compound & symmetry & system & theory & remark & result \\
\hline
bare α-quartz SiO2(0001), closed by siloxane bridges & - & reaction SiMe3(NMe2) → SiMe3* + NMe2* (dissociative adsorption), 1.44 nm² slab cell & r2SCAN+rVV10 & this method missed its lab check on barriers; may be largely strain & barrier height referenced to the adsorbed state 3.49 eV; saddle-point energy relative to the separated reactants 2.99 eV; reverse barrier 0.08 eV; overall activation energy, largest rise from any state to a later one 3.49 eV \\
TiN (100), bare & - & full inhibitor layer of N,N-dimethylaniline (bound by PhNMe2 → C8H10N* + ½ H2), supercell area 1.78 nm², surface density 2.2 molecules per nm² & RPBE//r2SCAN+rVV10 & r2SCAN+rVV10 missed its lab check on layers' densities and losses; its electronic state is in doubt & mean reaction energy, ΔE$_{rxn}$, per molecule 1.11 eV; reaction energy for re-adsorption of the most weakly bound molecule 1.21 eV \\
bare amorphous InGaZnO4 & - & etch step (*Cl)(*O)2ZnCl → the surface without it + ZnCl2(g) (ZnCl2 leaving; once the site has reacted with 2 HCl), 1.16 nm² cell & HSE06-D3(BJ)//r2SCAN+rVV10 & not checked against measurements; one patch of a glass that a learned potential made; other bonds change too & reaction energy including product desorption 1.94 eV \\
reaction TaCl5(g) + 5/3 (CH3)3CNH2(g) → TaN(s) + 5/3 CH3C(CH2)CH3(g) + 1/3 N2(g) + 5 HCl(g) & - & - & RPBE//rev-vdW-DF2 & this method missed its lab check, putting depositions too far uphill & reaction energy without zero-point or thermal corrections 3.70 eV; Δ$_{r}$G at 200 °C, p$_{i}$ = 1 bar for every gas 0.23 eV; Δ$_{r}$G at 300 °C, p$_{i}$ = 1 bar for every gas -0.36 eV; Δ$_{r}$G at 400 °C, p$_{i}$ = 1 bar for every gas -0.95 eV \\
cubic Mo & No. 229 & calcium on the molybdenum sublattice at the γ$_{us}$ configuration for (110) slip by 1/2[1-11] & PBEsol on r2SCAN geometries & not checked against measurements & segregation energy at the site closest to the fault plane (negative = bound) -0.625 eV \\
clean monoclinic HfO$_{2}$(-111) surface & - & C atom (bonded to 3 F and C; one of 2 alike) of intact adsorbed hexafluoroacetylacetone (enol), surface concentration Γ = 0.76 nm⁻² & PBEsol ΔSCF on r2SCAN+rVV10 geometries & its lab check passed, but had no case like this; at best metastable, as a reacted form is lower & C 1s BE (vs. E$_{vac}$ of the adsorbate-free surface, one-point calibration to experiment) 297.40 eV \\
ordinary oxygen site in the vicinity of the interface of amorphous HfO$_{2}$ on amorphous InGa$_{3}$Zn$_{2}$O$_{8}$ & - & 2.5 Å into the amorphous InGa3Zn2O8 from interface 1, total charge +1, reaction: O-H → H on another O, sought towards the channel's middle & HISS & one path at one site in one model; not checked against measurements & forward energy barrier 0.53 eV; reverse barrier 1.40 eV; ΔE$_{rxn}$ -0.87 eV \\
alpha-Al$_{2}$O$_{3}$ & No. 167 & Si–vacancy defect pair (Si$_{\mathrm{Al}}$–v$_{\mathrm{Al}}$), energetically preferred configuration in each charge state & HSE & the supercell may bias an open shell's anisotropy; not checked against measurements & gradient of formation energy against tensile biaxial strain, (001) plane, charge -1, p-type limit (E$_{F}$ at VBM) 14 meV/%; rate of change of the formation energy with uniaxial-stress tensile strain along [100], q = -1, Fermi energy at the valence band edge, lowest value over orientations -7 meV/%; strain coefficient of the formation energy (tension positive) for uniaxial loading along [100] with free lateral relaxation, most positive over orientations, charge -1, Fermi level at E$_{V}$ 17 meV/% \\